Calculated properties

Q: What does PET-OMAD-S (machine-learned potential) give for Mg2AgZn (space group Fm-3m)?
A: The G_Hill is 24.50 GPa, the Young's modulus (Voigt–Reuss–Hill average) is 64.88 GPa, the elastic modulus C11 is 71.45 GPa, the elastic modulus C12 is 56.56 GPa, the elastic modulus C44 is 51.23 GPa and the Poisson's ratio (Voigt–Reuss–Hill average) is 0.324.

Task: estimate the SevenNet-l3i5 (machine-learned potential) result for Al3Ga3Ni2Pt2 (space group Pm).
Answer: G_Hill 37.57 GPa and Young's modulus (Voigt–Reuss–Hill average) 103.0 GPa

Task: estimate the EAM (force field) result for Co2Fe4NiPt (space group C2/m).
Answer: G_Hill 41.36 GPa, Young's modulus (Voigt–Reuss–Hill average) 114.1 GPa, Poisson's ratio (Voigt–Reuss–Hill average) 0.379, longitudinal acoustic velocity (polycrystalline average) 4.450 km/s, transverse wave speed cT in a polycrystalline solid 1.964 km/s and Debye temperature ΘD from the average sound velocity 292.3 K

Task: estimate the PBE result for ordered AlAs0.5Sb0.5 (space group P3m1).
Answer: G_Hill 32.35 GPa, Young's modulus (Voigt–Reuss–Hill average) 81.47 GPa, elastic modulus C11 103.0 GPa, elastic modulus C12 36.71 GPa and elastic modulus C13 26.82 GPa

Q: What does PBEsol give for HfO3TeZr (space group Pmm2)?
A: The G_Hill is 28.63 GPa, the Young's modulus (Voigt–Reuss–Hill average) is 69.47 GPa, the Poisson's ratio (Voigt–Reuss–Hill average) is 0.213, the longitudinal acoustic velocity (polycrystalline average) is 3.368 km/s and the transverse wave speed cT in a polycrystalline solid is 2.033 km/s.

Task: estimate the SevenNet-0 (machine-learned potential) result for NbCo2Al (space group P4/mmm).
Answer: G_Hill 45.48 GPa, Young's modulus (Voigt–Reuss–Hill average) 127.8 GPa, elastic modulus C11 270.5 GPa, elastic modulus C12 184.0 GPa, elastic modulus C13 196.1 GPa and elastic modulus C33 330.8 GPa

Q: What does SevenNet-l3i5 (machine-learned potential) give for AlAs4Ga4Sb (space group I-4m2)?
A: The G_Hill is 27.40 GPa, the Young's modulus (Voigt–Reuss–Hill average) is 70.94 GPa, the elastic modulus C11 is 99.51 GPa, the elastic modulus C12 is 31.55 GPa, the elastic modulus C13 is 43.89 GPa and the elastic modulus C33 is 80.53 GPa.

Q: What does rev-vdW-DF2 give for TlI (thallium iodide) (space group Cmcm)?
A: The G_Hill is 7.35 GPa, the Young's modulus (Voigt–Reuss–Hill average) is 19.19 GPa and the Poisson's ratio (Voigt–Reuss–Hill average) is 0.305.

Q: What does r2SCAN give for ordered Hg0.25Zn0.75Se (space group P3m1)?
A: The G_Hill is 23.93 GPa, the Young's modulus (Voigt–Reuss–Hill average) is 63.30 GPa, the elastic modulus C11 is 89.75 GPa, the elastic modulus C12 is 44.35 GPa and the elastic modulus C13 is 37.62 GPa.

Task: estimate the PET-OMat-S (machine-learned potential) result for cubic perovskite cesium tin fluoride.
Answer: G_Hill 17.00 GPa, Young's modulus (Voigt–Reuss–Hill average) 44.84 GPa, elastic modulus C11 74.41 GPa, elastic modulus C12 24.69 GPa, elastic modulus C44 13.12 GPa and Poisson's ratio (Voigt–Reuss–Hill average) 0.319

Task: estimate the MACE-MPA-0 (machine-learned potential) result for B2HfMgO6 (space group R-3).
Answer: G_Hill 77.57 GPa, Young's modulus (Voigt–Reuss–Hill average) 194.8 GPa, elastic modulus C11 307.7 GPa, elastic modulus C12 95.97 GPa, elastic modulus C13 64.27 GPa and elastic modulus C33 180.1 GPa

Task: estimate the MACE-MPA-0+D3(BJ) (machine-learned potential) result for SSeZr (space group P3m1).
Answer: G_Hill 22.56 GPa, Young's modulus (Voigt–Reuss–Hill average) 55.79 GPa, elastic modulus C11 126.9 GPa, elastic modulus C12 22.86 GPa, elastic modulus C13 8.15 GPa and elastic modulus C33 39.23 GPa

Task: estimate the PET-MAD-S 1.6+D3(BJ) (machine-learned potential) result for marcasite-type osmium diphosphide (space group Pnnm).
Answer: G_Hill 176.5 GPa, Young's modulus (Voigt–Reuss–Hill average) 398.6 GPa, Poisson's ratio (Voigt–Reuss–Hill average) 0.129, longitudinal acoustic velocity (polycrystalline average) 6.553 km/s, transverse wave speed cT in a polycrystalline solid 4.276 km/s and Debye temperature ΘD from the average sound velocity 572.7 K

Q: What does SevenNet-0 (machine-learned potential) give for C3Si3Ta5Zr (space group Cm)?
A: The G_Hill is 67.75 GPa and the Young's modulus (Voigt–Reuss–Hill average) is 182.1 GPa.

Task: estimate the GFN1-xTB (tight binding) result for GaAs (gallium arsenide) (space group Fm-3m) (keeping the InAs lattice).
Answer: G_Hill 19.64 GPa, Young's modulus (Voigt–Reuss–Hill average) 53.88 GPa, elastic modulus C11 115.7 GPa, elastic modulus C12 47.22 GPa, elastic modulus C44 13.30 GPa and Poisson's ratio (Voigt–Reuss–Hill average) 0.372
As measured, unstrained GaAs (F-43m) has a shear modulus of 46.6 GPa, a Young's modulus of 118 GPa and a Poisson's ratio of 0.23.

Q: What does MACE-MPA-0 (machine-learned potential) give for CoNiSi6V (space group I4mm)?
A: The G_Hill is 56.16 GPa, the Young's modulus (Voigt–Reuss–Hill average) is 148.9 GPa, the elastic modulus C11 is 200.3 GPa, the elastic modulus C12 is 93.53 GPa, the elastic modulus C13 is 125.5 GPa and the elastic modulus C33 is 199.4 GPa.

Q: What does MACE-MPA-0 (machine-learned potential) give for AlInO6Sc2 (space group R3)?
A: The G_Hill is 82.39 GPa, the Young's modulus (Voigt–Reuss–Hill average) is 213.5 GPa, the elastic modulus C11 is 304.7 GPa, the elastic modulus C12 is 142.7 GPa, the elastic modulus C13 is 103.3 GPa and the elastic modulus C33 is 269.9 GPa.

Task: estimate the MACE-MPA-0 (machine-learned potential) result for ordered Ta0.5Nb0.5P (space group Pmm2).
Answer: G_Hill 111.7 GPa, Young's modulus (Voigt–Reuss–Hill average) 280.2 GPa, Poisson's ratio (Voigt–Reuss–Hill average) 0.255, longitudinal acoustic velocity (polycrystalline average) 6.141 km/s, transverse wave speed cT in a polycrystalline solid 3.523 km/s and Debye temperature ΘD from the average sound velocity 467.4 K

Q: What does PET-OMat-S (machine-learned potential) give for Co4Cu2NiRu (space group P2/m)?
A: The G_Hill is 77.07 GPa, the Young's modulus (Voigt–Reuss–Hill average) is 202.0 GPa, the Poisson's ratio (Voigt–Reuss–Hill average) is 0.310, the longitudinal acoustic velocity (polycrystalline average) is 5.467 km/s, the transverse wave speed cT in a polycrystalline solid is 2.867 km/s and the Debye temperature ΘD from the average sound velocity is 422.1 K.

Q: What does MACE-MPA-0 (machine-learned potential) give for AlLaLuO6Sc (space group R3)?
A: The G_Hill is 62.12 GPa, the Young's modulus (Voigt–Reuss–Hill average) is 159.2 GPa, the elastic modulus C11 is 262.1 GPa, the elastic modulus C12 is 101.2 GPa, the elastic modulus C13 is 58.99 GPa and the elastic modulus C33 is 168.6 GPa.

Q: What does PET-OMat-S (machine-learned potential) give for H3SbZr (space group Cmcm)?
A: The G_Hill is 14.68 GPa and the Young's modulus (Voigt–Reuss–Hill average) is 41.33 GPa.

Task: estimate the PBE result for La4Se3S (space group Pm-3m).
Answer: G_Hill 34.82 GPa, Young's modulus (Voigt–Reuss–Hill average) 89.88 GPa, elastic modulus C11 177.5 GPa, elastic modulus C12 18.58 GPa and elastic modulus C44 18.53 GPa

Q: What does PET-OMat-S (machine-learned potential) give for PtIn2 (space group I4/mcm) (on the lattice of PtTl2)?
A: The G_Hill is 12.95 GPa, the Young's modulus (Voigt–Reuss–Hill average) is 35.39 GPa, the elastic modulus C11 is 70.58 GPa, the elastic modulus C12 is 26.46 GPa, the elastic modulus C13 is 25.15 GPa and the elastic modulus C33 is 109.1 GPa.

Q: What does PBE+D3(BJ) give for AgAsBiI (space group R3m) (remark: doubtful)?
A: The G_Hill is 10.63 GPa, the Young's modulus (Voigt–Reuss–Hill average) is 29.59 GPa, the elastic modulus C11 is 73.25 GPa, the elastic modulus C12 is 35.95 GPa, the elastic modulus C13 is 36.52 GPa and the elastic modulus C33 is 53.15 GPa.